First-principles data

ωB97X-D3(BJ) run on gaseous Zr(OMe)4(NH3), name: amminetetramethoxozirconium finished: widest O–Zr–O angle = 117 °